First-principles data

Mg3ZnSe4 (P-43m)
functional: r2SCAN's bands fitted to HSE06's (with spin-orbit coupling)
band gap of the bands used, in HSE06 with spin-orbit coupling: 3.11 eV

BiSb3Te6 (R3m), temperature: 600, bands: hse06, carriers: electrons, doping: 19
functional: r2SCAN's bands fitted to HSE06's (with spin-orbit coupling)
band gap of the bands used, in HSE06 with spin-orbit coupling: 0.07 eV

Cu₂HgS₃SiTe (Cm)
functional: r2SCAN's bands fitted to HSE06's (with spin-orbit coupling)
band gap of the bands used, in HSE06 with spin-orbit coupling: 1.24 eV

AgInMg₂S₄ (Pmn2₁), temperature: 600, bands: hse06, carriers: electrons, doping: 19
functional: r2SCAN's bands fitted to HSE06's (with spin-orbit coupling)
band gap of the bands used, in HSE06 with spin-orbit coupling: 2.90 eV

As₂Ga₄GeTe (I-42m)
functional: r2SCAN's bands fitted to HSE06's (with spin-orbit coupling)
band gap of the bands used, in HSE06 with spin-orbit coupling: 0.89 eV

P₂Se₆TlY (P2₁)
functional: r2SCAN's bands fitted to HSE06's (with spin-orbit coupling)
band gap of the bands used, in HSE06 with spin-orbit coupling: 2.04 eV

P₂S₆Sn (R3)
functional: r2SCAN's bands fitted to HSE06's (with spin-orbit coupling)
band gap of the bands used, in HSE06 with spin-orbit coupling: 2.16 eV

AsSe₂ (P2₁), temperature: 600, bands: hse06, carriers: electrons, doping: 19
functional: r2SCAN's bands fitted to HSE06's (with spin-orbit coupling)
band gap of the bands used, in HSE06 with spin-orbit coupling: 1.34 eV

ordered Mg₀.₇₅Cd₀.₂₅O (Pmn2₁)
functional: r2SCAN's bands fitted to HSE06's (with spin-orbit coupling)
band gap of the bands used, in HSE06 with spin-orbit coupling: 3.72 eV

AgGa₅Te₈ (P-42m)
functional: r2SCAN's bands fitted to HSE06's (with spin-orbit coupling)
band gap of the bands used, in HSE06 with spin-orbit coupling: 0.85 eV

NaInSe2 (R-3m)
functional: r2SCAN's bands fitted to HSE06's (with spin-orbit coupling)
band gap of the bands used, in HSE06 with spin-orbit coupling: 1.77 eV

CaCd2S3 (Imm2)
functional: r2SCAN's bands fitted to HSE06's (with spin-orbit coupling)
band gap of the bands used, in HSE06 with spin-orbit coupling: 2.94 eV

F₆InLiZn (P321)
functional: r2SCAN's bands fitted to HSE06's (with spin-orbit coupling)
band gap of the bands used, in HSE06 with spin-orbit coupling: 6.58 eV

KMgBO3 (P213)
functional: r2SCAN's bands fitted to HSE06's (with spin-orbit coupling)
band gap of the bands used, in HSE06 with spin-orbit coupling: 6.23 eV

ordered Mg₀.₂Zn₀.₈Se (I-4), temperature: 900, bands: hse06, carriers: electrons, doping: 19
functional: r2SCAN's bands fitted to HSE06's (with spin-orbit coupling)
band gap of the bands used, in HSE06 with spin-orbit coupling: 2.57 eV

GeInTe₃ (P-31m)
functional: r2SCAN's bands fitted to HSE06's (with spin-orbit coupling)
band gap of the bands used, in HSE06 with spin-orbit coupling: 0.78 eV

La₂O₄Sr (Fd-3m)
functional: r2SCAN's bands fitted to HSE06's (with spin-orbit coupling)
band gap of the bands used, in HSE06 with spin-orbit coupling: 5.11 eV

AuBiSe (Pca2₁)
functional: r2SCAN's bands fitted to HSE06's (with spin-orbit coupling)
band gap of the bands used, in HSE06 with spin-orbit coupling: 0.26 eV

CuPt-ordered Ga₀.₅Al₀.₅As (R3m)
functional: r2SCAN's bands fitted to HSE06's (with spin-orbit coupling)
band gap of the bands used, in HSE06 with spin-orbit coupling: 1.61 eV

β-NaFeO2-type GeN₂Zn
functional: r2SCAN's bands fitted to HSE06's (with spin-orbit coupling)
band gap of the bands used, in HSE06 with spin-orbit coupling: 3.30 eV

CaSiSr (Pnma)
functional: r2SCAN's bands fitted to HSE06's (with spin-orbit coupling)
band gap of the bands used, in HSE06 with spin-orbit coupling: 0.81 eV

Hf₂N₂S (Immm)
functional: r2SCAN's bands fitted to HSE06's (with spin-orbit coupling)
band gap of the bands used, in HSE06 with spin-orbit coupling: 3.19 eV

petzite (Ag₃AuTe₂)
functional: r2SCAN's bands fitted to HSE06's (with spin-orbit coupling)
band gap of the bands used, in HSE06 with spin-orbit coupling: 0.44 eV

K₂Se₃Sn (P-1)
functional: r2SCAN's bands fitted to HSE06's (with spin-orbit coupling)
band gap of the bands used, in HSE06 with spin-orbit coupling: 2.55 eV